K2NiF4-type potassium tetrafluorocobaltate(II)
functional: r2SCAN+U
E_AFM − EFM at the same geometry: -36.3 meV per magnetic atom
change in ferromagnetic stabilization energy per 1% increase in volume: 1.07 meV per magnetic atom
ratio of local moment magnitudes in the ferromagnetic state to those in the antiferromagnetic state: 1.01
excess volume ΔV/V of the FM configuration over the antiparallel configuration: 0.30 %
absolute change in the FM–AFM energy difference for a 1% volume increase: 1.07 meV per magnetic atom
unsigned relative volume change to equalize the energies of the two spin orders: 33.6 %

thulium nickel iridium boride TmNi3IrB4 in #31
functional: DFT (PBE)
mean atomic volume: 10 Å³ per atom

mercury tantalum selenide HgTa2Se4 in #44
functional: r2SCAN+rVV10
magnetic moment per atom: 0.0 μ_B/atom

lithium lanthanum carbide LiLaC4 in #5
functional: DFT (r2SCAN)
magnetic moment per atom: 0.0 μ_B/atom